Computed values

Li2CaAg2P2 [R-3m, no. 166], (11-20) surface plane, film thickness 10.6 Å by AM05 => CBM depth below vacuum 3.8 eV
Ba2UMnS4O2 [I4/mmm, no. 139] by optB88-vdW+U => net spin moment 0.5 μB/atom
HfGe4SiN8 [R3m, no. 160] by HSE06 => calculated widest gap in the density of states around EF 2.746 eV, calculated highest occupied to lowest unoccupied eigenvalue gap 2.746 eV
Ta2W2Se7Te [Pm], Fe substituting for Ta (next to 5 Se and 1 Te), 1 in 4 by LDA (remark: doubtful: it includes the strain energy of another functional's geometry) => substitutional energy 1.9 eV
Rb2CN2 [C2/m, no. 12], V_{Rb}[0], 35-atom supercell, referenced to the pure elements by PET-OMat-S+D3(BJ) (machine-learned potential) => formation energy E_f 1.6 eV
B2 PdIn, Y_{In}, 1/16 substitution by r2SCAN => density of states within about 0.4 eV of the Fermi energy 0.329 states/eV per atom
Sr3Pt4Zn4 [I-42m, no. 121] by HSE06 => density of states within about 0.4 eV of the Fermi energy 0.295 states/eV per atom
YAgSe2 [P-421m, no. 113], (001) surface plane, film thickness 12.8 Å by PBEsol => E_vac − E_VBM 5.4 eV
PdAu [Pmma, no. 51], (100) surface plane, film thickness 11.7 Å by optB88-vdW => work function Φ 5.7 eV
Y3Ru3Ga8 [C2/m], Ca substituting for Y (16-fold site), 1 in 6 by optB88-vdW => density of states within about 0.4 eV of the Fermi energy 0.517 states/eV per atom
YFe4Sn6, (001) film, about 9 Å thick (on the ordered crystal's own axes), with Si for the outermost Sn by AM05 => net spin moment 0.5 μB/atom
TiAuIn2 [P4/mmm, no. 123], Ga_{In}, 1/16 substitution by PBEsol => density of states within about 0.4 eV of the Fermi energy 0.543 states/eV per atom
YSbO3 [R3m] by r2SCAN (remark: doubtful) => hole eff. mass (directional harmonic avg.) 2.158 mₑ
HfZrCSi [P4/mmm, no. 123] by SevenNet-0 (machine-learned potential) => lowest zone-center optical phonon frequency (negative if imaginary) -169.7 cm^-1
LaPt2Zn3 [P6/mmm, no. 191], Ag_{Zn}, 1/18 substitution by LDA (remark: doubtful: it includes the strain energy of another functional's geometry) => substitutional energy 0.5 eV
ReSi5N8 [P1], far pair by PBEsol => net magnetic moment of the simulation cell (spin only) 2 Bohr magnetons, highest spin magnetic moment among all atomic sites 0.466 Bohr magnetons